Relaxed structures from a DFT study of MoF6 adsorbed on Mo(321) precovered with 10.8 NH per nm²

They can include metastable forms and reference structures, such as a clean host or a free molecule. Learned potentials proposed many of the starting structures, and made any amorphous part.

A slab (F6H12Mo67N12, net moment 1.4 μB), relaxed in rev-vdW-DF2 with the first 30 atoms held:
97
Lattice="9.9571 0 0 -1.9914 11.1768 0 0 0 27.5" pbc="T T F"
Mo 0 0 6
Mo 7.966 1.863 6
Mo 5.974 3.726 6
Mo 3.983 5.588 6
Mo 1.991 7.451 6
Mo 0 9.314 6
Mo 2.987 0.532 6.841
Mo 0.996 2.395 6.841
Mo 8.961 4.258 6.841
Mo 6.97 6.121 6.841
Mo 4.978 7.983 6.841
Mo 2.987 9.846 6.841
Mo 5.974 1.065 7.683
Mo 3.983 2.927 7.683
Mo 1.991 4.79 7.683
Mo 0 6.653 7.683
Mo 7.966 8.516 7.683
Mo 5.974 10.379 7.683
Mo 8.961 1.597 8.525
Mo 6.97 3.46 8.525
Mo 4.978 5.322 8.525
Mo 2.987 7.185 8.525
Mo 0.996 9.048 8.525
Mo -0.996 10.911 8.525
Mo 3.983 0.266 9.366
Mo 1.991 2.129 9.366
Mo 0 3.992 9.366
Mo 7.966 5.854 9.366
Mo 5.974 7.717 9.366
Mo 3.983 9.58 9.366
Mo 6.979 0.784 10.198
Mo 4.989 2.654 10.188
Mo 2.998 4.519 10.197
Mo 1.009 6.377 10.21
Mo -0.982 8.238 10.213
Mo 6.983 10.099 10.212
Mo 0.037 1.286 11.019
Mo 8.005 3.145 11.029
Mo 6.017 5.009 11.033
Mo 4.026 6.879 11.033
Mo 2.033 8.747 11.019
Mo 0.041 10.607 11.012
Mo 2.984 1.852 11.916
Mo 0.996 3.716 11.936
Mo 8.961 5.578 11.95
Mo 4.981 9.3 11.945
Mo 2.985 11.168 11.928
Mo 6.975 7.436 11.954
Mo 4.07 4.212 12.75
Mo 8.054 0.499 12.78
Mo 6.051 2.334 12.763
Mo 2.084 6.105 12.759
Mo 0.106 7.972 12.767
Mo 8.074 9.831 12.773
Mo 1.077 0.969 13.473
Mo 9.002 2.82 13.477
Mo 6.997 4.674 13.486
Mo 5.012 6.544 13.492
Mo 3.041 8.438 13.5
Mo 1.087 10.307 13.489
Mo 1.799 3.643 14.475
Mo -0.201 5.504 14.486
Mo 7.775 7.354 14.492
Mo 5.788 9.224 14.491
Mo 3.821 1.79 14.573
Mo 3.824 11.101 14.597
N 7.837 0.082 14.799
N 5.842 2.005 14.763
N 3.803 3.86 14.764
N 1.802 5.667 14.802
N -0.181 7.526 14.809
N 7.79 9.377 14.812
N 1.819 1.724 15.211
N -0.142 3.585 15.212
N 7.822 5.433 15.22
N 5.84 7.299 15.227
N 3.851 9.137 15.234
N 1.822 11.007 15.23
H 8.323 0.491 15.605
H 6.292 2.414 15.594
H 4.256 4.253 15.598
H 2.324 6.124 15.557
H 0.337 7.999 15.556
H -1.643 9.849 15.556
H -0.398 3.211 16.135
H 7.567 5.026 16.13
H 1.654 1.455 16.189
H 5.604 6.936 16.158
H 3.672 8.832 16.2
H 1.648 10.754 16.213
F 6.043 0.21 16.824
F 3.973 2.15 16.804
F 6.461 2.744 17.513
Mo 5.24 1.442 18.228
F 3.951 0.071 18.383
F 6.447 0.792 19.507
F 4.499 2.62 19.486

A slab (F6H12Mo67N12, net moment 1.4 μB), relaxed in rev-vdW-DF2 with the first 30 atoms held:
97
Lattice="9.9571 0 0 -1.9914 11.1768 0 0 0 27.5" pbc="T T F"
Mo 0 0 6
Mo 7.966 1.863 6
Mo 5.974 3.726 6
Mo 3.983 5.588 6
Mo 1.991 7.451 6
Mo 0 9.314 6
Mo 2.987 0.532 6.841
Mo 0.996 2.395 6.841
Mo 8.961 4.258 6.841
Mo 6.97 6.121 6.841
Mo 4.978 7.983 6.841
Mo 2.987 9.846 6.841
Mo 5.974 1.065 7.683
Mo 3.983 2.927 7.683
Mo 1.991 4.79 7.683
Mo 0 6.653 7.683
Mo 7.966 8.516 7.683
Mo 5.974 10.379 7.683
Mo 8.961 1.597 8.525
Mo 6.97 3.46 8.525
Mo 4.978 5.322 8.525
Mo 2.987 7.185 8.525
Mo 0.996 9.048 8.525
Mo -0.996 10.911 8.525
Mo 3.983 0.266 9.366
Mo 1.991 2.129 9.366
Mo 0 3.992 9.366
Mo 7.966 5.854 9.366
Mo 5.974 7.717 9.366
Mo 3.983 9.58 9.366
Mo 6.95 0.795 10.18
Mo 4.957 2.677 10.18
Mo 2.965 4.54 10.214
Mo 1 6.391 10.188
Mo -0.995 8.245 10.195
Mo 6.976 10.115 10.188
Mo 0.016 1.317 11.043
Mo 7.931 3.185 10.97
Mo 5.968 5.027 11.028
Mo 3.982 6.915 11.091
Mo 2.029 8.778 11.059
Mo 0.03 10.656 11.086
Mo 5.002 0.031 11.906
Mo 2.989 1.875 11.935
Mo 1.012 3.761 11.902
Mo 8.955 5.553 11.889
Mo 5.018 9.331 11.908
Mo 7.014 7.459 11.954
Mo 0.114 7.983 12.663
Mo 8.062 0.432 12.779
Mo 6.025 2.341 12.804
Mo 4.017 4.197 12.82
Mo 8.049 9.809 12.754
Mo 1.912 6.104 12.853
Mo 8.75 2.859 13.372
Mo 4.897 6.667 13.494
Mo 6.86 4.883 13.602
Mo 3.055 8.694 13.634
Mo 1.03 10.434 13.621
Mo 0.964 1.292 13.653
N -0.616 9.197 14.181
N 7.271 1.609 14.332
N 5.258 3.483 14.337
N 3.212 5.403 14.334
N 7.237 10.847 14.304
N 0.448 6.812 14.39
Mo 8.167 7.219 14.433
Mo 3.884 11.15 14.447
Mo 3.753 1.79 14.502
Mo -0.308 4.918 14.497
Mo 5.904 9.089 14.453
Mo 1.945 3.721 14.603
N 4.375 7.866 15.022
N 2.261 0.501 15.063
N 0.108 2.783 15.052
H 0.873 7.28 15.204
H -0.648 9.28 15.209
H 7.375 1.839 15.333
H 3.448 5.636 15.311
H 7.398 11.079 15.292
H 5.291 3.655 15.352
N 7.815 5.432 15.413
F 1.763 8.999 15.425
N 7.155 8.212 15.774
H -0.13 2.449 15.996
N 2.944 2.966 16.027
H 4.092 7.71 16.004
H 2.127 0.254 16.055
F 5.125 1.139 16.108
F 5.103 10.287 16.095
H 7.42 5.34 16.357
H 6.816 7.922 16.702
Mo 2.988 10.215 16.774
H 2.977 2.752 17.031
F 1.231 10.556 17.442
F 3.254 8.448 17.47
F 3.853 11.067 18.214

A slab (F6H12Mo67N12, net moment 1.5 μB), relaxed in rev-vdW-DF2 with the first 30 atoms held:
97
Lattice="9.9571 0 0 -1.9914 11.1768 0 0 0 27.5" pbc="T T F"
Mo 0 0 6
Mo 7.966 1.863 6
Mo 5.974 3.726 6
Mo 3.983 5.588 6
Mo 1.991 7.451 6
Mo 0 9.314 6
Mo 2.987 0.532 6.841
Mo 0.996 2.395 6.841
Mo 8.961 4.258 6.841
Mo 6.97 6.121 6.841
Mo 4.978 7.983 6.841
Mo 2.987 9.846 6.841
Mo 5.974 1.065 7.683
Mo 3.983 2.927 7.683
Mo 1.991 4.79 7.683
Mo 0 6.653 7.683
Mo 7.966 8.516 7.683
Mo 5.974 10.379 7.683
Mo 8.961 1.597 8.525
Mo 6.97 3.46 8.525
Mo 4.978 5.322 8.525
Mo 2.987 7.185 8.525
Mo 0.996 9.048 8.525
Mo -0.996 10.911 8.525
Mo 3.983 0.266 9.366
Mo 1.991 2.129 9.366
Mo 0 3.992 9.366
Mo 7.966 5.854 9.366
Mo 5.974 7.717 9.366
Mo 3.983 9.58 9.366
Mo 6.977 0.78 10.179
Mo 4.978 2.65 10.184
Mo 3 4.522 10.19
Mo 1.002 6.375 10.212
Mo -0.985 8.241 10.208
Mo 6.98 10.095 10.21
Mo 8.008 3.162 11.019
Mo 6.02 5.019 11.033
Mo 4.013 6.869 11.009
Mo 2.02 8.747 11.022
Mo 0.026 10.616 11.03
Mo 0.035 1.302 11.057
Mo 3.012 1.869 11.917
Mo 4.978 9.298 11.938
Mo 2.99 11.159 11.902
Mo 1.014 3.69 11.955
Mo -0.984 5.593 11.957
Mo 6.974 7.418 11.951
Mo 6.088 2.338 12.705
Mo 2.09 6.076 12.739
Mo 8.072 0.483 12.759
Mo 4.1 4.199 12.761
Mo 0.092 7.985 12.784
Mo 8.039 9.78 12.771
Mo 8.975 2.91 13.523
Mo 7.043 4.682 13.511
Mo 5.003 6.564 13.486
Mo 3.004 8.391 13.471
Mo 1.081 10.332 13.502
Mo 1.041 0.925 13.563
Mo 5.73 9.055 14.39
N 9.082 1.11 14.464
Mo 1.848 3.633 14.486
Mo -0.149 5.515 14.509
Mo 7.78 7.328 14.521
Mo 3.863 11.016 14.467
Mo 3.884 1.737 14.584
N 5.923 1.915 14.676
N 3.853 3.819 14.78
N 1.855 5.668 14.799
N -0.171 7.536 14.839
N 7.696 9.361 14.801
N 3.866 9.111 15.2
N 1.886 10.971 15.236
N 1.915 1.734 15.258
N -0.06 3.633 15.259
N 7.884 5.417 15.256
N 5.836 7.177 15.266
H 8.882 0.882 15.446
H 6.433 2.296 15.483
H 2.404 6.118 15.54
H 4.321 4.198 15.612
H 0.345 8.031 15.573
H 8.176 9.851 15.564
H 1.697 1.496 16.235
H -0.341 3.231 16.161
H 7.631 4.984 16.154
H 5.646 6.779 16.194
H 3.671 8.826 16.167
H 1.77 10.685 16.218
F 6.486 0.202 16.574
F 4.223 2.036 16.802
F 6.752 2.747 17.321
Mo 5.668 1.342 18.077
F 2.519 11.037 18.253
F 7.018 0.732 19.232
F 4.949 2.416 19.434

A slab (F6H12Mo67N12, net moment 1.5 μB), relaxed in rev-vdW-DF2 with the first 30 atoms held:
97
Lattice="9.9571 0 0 -1.9914 11.1768 0 0 0 27.5" pbc="T T F"
Mo 0 0 6
Mo 7.966 1.863 6
Mo 5.974 3.726 6
Mo 3.983 5.588 6
Mo 1.991 7.451 6
Mo 0 9.314 6
Mo 2.987 0.532 6.841
Mo 0.996 2.395 6.841
Mo 8.961 4.258 6.841
Mo 6.97 6.121 6.841
Mo 4.978 7.983 6.841
Mo 2.987 9.846 6.841
Mo 5.974 1.065 7.683
Mo 3.983 2.927 7.683
Mo 1.991 4.79 7.683
Mo 0 6.653 7.683
Mo 7.966 8.516 7.683
Mo 5.974 10.379 7.683
Mo 8.961 1.597 8.525
Mo 6.97 3.46 8.525
Mo 4.978 5.322 8.525
Mo 2.987 7.185 8.525
Mo 0.996 9.048 8.525
Mo -0.996 10.911 8.525
Mo 3.983 0.266 9.366
Mo 1.991 2.129 9.366
Mo 0 3.992 9.366
Mo 7.966 5.854 9.366
Mo 5.974 7.717 9.366
Mo 3.983 9.58 9.366
Mo 6.965 0.804 10.184
Mo 4.971 2.671 10.178
Mo 2.987 4.535 10.176
Mo 0.986 6.386 10.196
Mo -0.997 8.266 10.194
Mo 6.957 10.122 10.195
Mo 0.001 1.307 11.034
Mo 7.975 3.163 11.028
Mo 0.014 10.635 11.034
Mo 5.99 5.058 11.069
Mo 3.992 6.908 11.058
Mo 2.018 8.771 11.089
Mo 4.989 0.013 11.91
Mo 3 1.903 11.874
Mo 0.979 3.72 11.909
Mo -0.996 5.624 11.915
Mo 6.963 7.496 11.918
Mo 4.999 9.346 11.932
Mo 2.086 6.042 12.741
Mo 8.079 0.506 12.828
Mo 6.059 2.296 12.789
Mo 4.058 4.193 12.75
Mo 0.073 7.932 12.768
Mo 8.093 9.806 12.81
Mo 1.001 1.095 13.521
Mo 6.925 4.845 13.501
Mo 8.893 3.049 13.585
Mo 4.973 6.798 13.644
Mo 3.012 8.552 13.623
Mo 0.986 10.498 13.579
N 1.295 7.191 14.232
N 5.225 3.439 14.259
N 3.108 5.135 14.298
N -0.682 9.027 14.317
N 7.223 1.597 14.351
Mo 1.726 3.577 14.438
Mo -0.147 5.503 14.443
N 7.324 10.966 14.362
Mo 3.758 1.828 14.523
Mo 7.81 7.302 14.508
Mo 5.885 9.365 14.464
Mo 3.733 11.133 14.5
N 6.298 6.028 15.037
N 2.252 9.801 15.043
H 5.415 3.675 15.243
H 3.322 5.532 15.224
H 1.377 7.367 15.244
H 7.354 1.873 15.334
H -0.517 9.221 15.315
H 9.454 0.023 15.357
N 1.88 1.726 15.357
N -0.139 3.683 15.368
F 3.711 7.379 15.476
N 4.794 1.09 15.943
N -0.96 6.484 15.896
H 6.052 5.865 16.026
H 2.099 9.579 16.038
F 7.083 8.514 16.139
F 5.118 10.568 16.124
H 1.605 1.41 16.295
H -0.392 3.417 16.328
Mo 4.988 8.511 16.837
H -1.082 6.459 16.915
H 4.842 0.971 16.962
F 5.209 6.728 17.51
F 3.243 8.893 17.517
F 5.903 9.349 18.259

A slab (F6H12Mo67N12, net moment 1.3 μB), relaxed in rev-vdW-DF2 with the first 30 atoms held:
97
Lattice="9.9571 0 0 -1.9914 11.1768 0 0 0 27.5" pbc="T T F"
Mo 0 0 6
Mo 7.966 1.863 6
Mo 5.974 3.726 6
Mo 3.983 5.588 6
Mo 1.991 7.451 6
Mo 0 9.314 6
Mo 2.987 0.532 6.841
Mo 0.996 2.395 6.841
Mo 8.961 4.258 6.841
Mo 6.97 6.121 6.841
Mo 4.978 7.983 6.841
Mo 2.987 9.846 6.841
Mo 5.974 1.065 7.683
Mo 3.983 2.927 7.683
Mo 1.991 4.79 7.683
Mo 0 6.653 7.683
Mo 7.966 8.516 7.683
Mo 5.974 10.379 7.683
Mo 8.961 1.597 8.525
Mo 6.97 3.46 8.525
Mo 4.978 5.322 8.525
Mo 2.987 7.185 8.525
Mo 0.996 9.048 8.525
Mo -0.996 10.911 8.525
Mo 3.983 0.266 9.366
Mo 1.991 2.129 9.366
Mo 0 3.992 9.366
Mo 7.966 5.854 9.366
Mo 5.974 7.717 9.366
Mo 3.983 9.58 9.366
Mo 6.982 0.789 10.208
Mo 4.992 2.651 10.213
Mo 3.001 4.511 10.213
Mo 1.01 6.37 10.209
Mo -0.985 8.235 10.192
Mo 6.981 10.105 10.195
Mo 0.042 1.29 11.031
Mo 8.005 3.157 11.031
Mo 6.016 5.02 11.022
Mo 4.024 6.876 11.023
Mo 2.033 8.736 11.023
Mo 0.043 10.601 11.025
Mo 8.96 5.576 11.941
Mo 6.967 7.437 11.929
Mo 4.976 9.303 11.932
Mo 2.987 11.165 11.943
Mo 2.988 1.852 11.953
Mo 1.001 3.707 11.954
Mo 8.05 9.798 12.735
Mo 8.051 0.515 12.76
Mo 6.069 2.38 12.769
Mo 4.085 4.242 12.775
Mo 2.092 6.097 12.772
Mo 0.081 7.946 12.759
Mo 1.022 0.956 13.485
Mo 8.999 2.829 13.493
Mo 7.022 4.718 13.506
Mo 5.063 6.558 13.489
Mo 3.032 8.413 13.477
Mo 1.026 10.274 13.472
Mo 3.784 1.769 14.495
Mo 1.795 3.63 14.503
Mo -0.193 5.498 14.486
Mo 5.778 9.222 14.468
Mo 3.777 11.097 14.489
Mo 7.804 7.392 14.598
N 7.782 9.46 14.733
N 7.774 0.074 14.8
N 5.787 1.943 14.813
N 3.796 3.795 14.816
N 1.809 5.657 14.813
N -0.133 7.537 14.762
N 1.847 1.704 15.22
N -0.14 3.575 15.236
N 7.833 5.433 15.244
N 5.809 7.317 15.237
N 3.836 9.178 15.214
N 1.845 11.025 15.207
H 8.317 0.488 15.566
H 6.309 2.4 15.568
H 4.317 4.267 15.562
H 2.302 6.136 15.574
H 0.372 7.954 15.561
H -1.762 9.932 15.553
H 1.591 1.248 16.109
H 3.553 8.835 16.142
H 1.543 10.57 16.084
H -0.361 3.21 16.171
H 7.673 5.105 16.205
H 5.609 7.077 16.216
F 8.073 7.811 16.837
F 0.774 8.841 17.078
F -1.2 10.566 17.121
Mo -0.847 8.954 18.186
F -0.349 7.339 18.98
F 7.47 9.209 19.041
F 0.092 9.992 19.44
